First-principles data

The band of the wag of NH2 bonded to Hf (one mode per cell) at the reacting site after the step O-HfI3* + NH3 → O-HfI2(NH2)* + HI (earlier: HfI4 binds at O-H and loses I as HI) on α-cristobalite SiO₂(101) with a single-silanol density of 4.9 nm⁻² (lateral cell size 1.6 nm²) was studied in DFT-PBEsol (remark: not checked against measurements; another conformer than in r2SCAN+rVV10; the product may have lower forms; less sure, as it couples to atoms that were held), where its IR band intensity per simulation cell (electric field along the surface normal) equals 26 km/mol.
The band of the bend of NH bonded to three Al (the 3rd highest in wavenumber of 4 such; one mode per cell) at the reacting site after the step N-H* + HfCl4 → N-HfCl3* + HCl on AlN(101̄0) surface with each top-layer Al capped by one NH₂ and each top-layer N by one H (lateral cell size 0.9 nm²) was studied in r²SCAN+rVV10 (remark: not checked against measurements; noisy force constants; the product may have lower forms), where its IR band intensity per simulation cell (electric field along the surface normal) equals 6.0 km/mol.
Within DFT-PBEsol, the band of the S-H stretch of SH bonded to Ge (mixed with the S-H stretch of weakly hydrogen-bonded SH bonded to Ge; 2 modes per cell) at the reacting site before the step S-H* + Hf(NMe2)4 → S-Hf(NMe2)3* + HNMe2 on Ge(100)-2×1 saturated with one SH and one H per dimer (SH groups aligned on one side of the row) (lateral cell size 1.3 nm²) (remark: not checked against measurements) is found to have an IR band intensity per simulation cell (electric field along the surface normal) of 0.0 km/mol.
Within rev-vdW-DF2, the band of the bend of OH bonded to two Hf (the higher in wavenumber of 2 such; one mode per cell) at the reacting site before the step O-H* + Ru(EtCp)(dmpd) → O-Ru(EtCp)* + Hdmpd (dmpd = 2,4-dimethylpentadienyl) on hydroxylated (1̄11)-oriented monoclinic HfO₂ surface with 2.3 × 10¹⁴ terminal and 2.3 × 10¹⁴ bridging OH per cm² (lateral cell size 1.3 nm²) (remark: not checked against measurements) is found to have an IR band intensity per simulation cell (electric field along the surface normal) of 0.2 km/mol.
The band of the rock of CH3 bonded to Si (mixed with the bend of OH bonded to two Al; the 2nd highest in wavenumber of 3 such; 2 modes per cell) at the reacting site after the step O-H* + O-SiMe2(NMe2)* → (O)2SiMe2* + HNMe2 (earlier: SiMe2(NMe2)2 binds at O-H and loses NMe2 as HNMe2) on hydroxylated α-Al2O3(0001), with 15.3 bridging OH per nm² (1.4 nm² cell) was studied in DFT-PBEsol (remark: not checked against measurements; the product may have lower forms; rough, from few k-points), where its per-cell infrared absorption intensity summed over x and y in the surface plane equals 410 km/mol.
Within DFT-PBEsol, the band of the symmetric N-H stretch of weakly hydrogen-bonded NH2 bonded to Si (4 modes per cell) at the reacting site before the step Ru(chd)(CO)3 → Ru(chd)(CO)2* + CO (chd = 1,3-cyclohexadiene) on β-Si₃N₄(0001) (NH₂: 6.0 nm⁻², NH: 6.0 nm⁻²) (lateral cell size 1.5 nm²) (remark: not checked against measurements) is found to have an IR band intensity per simulation cell (electric field along the surface normal) of 9.0 km/mol.
The band of the antisymmetric Mo-O stretch of O bonded to Mo (one mode per cell) at the reacting site after the step O-H* + MoO2Cl2 → O-MoO2Cl* + HCl on amorphous InGaZnO₄ with 6.9 OH/nm² (lateral cell size 1.2 nm²) was studied in DFT-PBEsol (remark: not checked against measurements; one small patch, and a learned potential made the glass; the product may have lower forms), where its IR band intensity per simulation cell (electric field along the surface normal) equals 18 km/mol.
Within DFT-PBEsol, the band of the Si-Si stretch of SiH2 bonded to two Si (mixed with the Si-Si stretch of SiH3 bonded to Si; one mode per cell) at the reacting site after the step Si2H6(g) → Si2H5* + H* (at the two atoms of one dimer (bare Si and bare Si)) on otherwise H-passivated Si(001)-(2×1) surface (lateral cell size 2.4 nm²) (remark: not checked against measurements; the product may have lower forms) is found to have an IR band intensity per simulation cell (electric field along the surface normal) of 0.0 km/mol.
The band of the rock of NH2 bonded to two Ru (one mode per cell) at the reacting site before the step NH2* → NH* + H* (earlier: NH2 is adsorbed alone) on bare ruthenium (0001) substrate (lateral cell size 1.0 nm²) was studied in rev-vdW-DF2 (remark: not checked against measurements), where its IR band intensity per simulation cell (electric field along the surface normal) equals 0.0 km/mol.
Within DFT-PBEsol, the band of the symmetric C-H stretch of CH2 bonded to C and S (one mode per cell) at the reacting site after the step EtSH → SEt* + H* (EtSH dissociates at a bond to H) on bare copper (111) substrate (lateral cell size 0.9 nm²) (remark: not checked against measurements; the product may have lower forms) is found to have an IR band intensity per simulation cell (electric field along the surface normal) of 0.1 km/mol.
Within rev-vdW-DF2, the band of the skeletal bend at CH bonded to two C and three Mo (mixed with the symmetric Mo-C stretch of CH bonded to two C and three Mo; the 4th highest in wavenumber of 5 such; one mode per cell) at the reacting site after the step Pt(MeCp)Me3 → Pt(MeCp)Me2* + Me* on bare Mo(110) (1.1 nm² cell) (remark: not checked against measurements; other bonds also changed, which the equation doesn't show; the product may have lower forms) is found to have an IR band intensity per simulation cell (electric field along the surface normal) of 0.1 km/mol.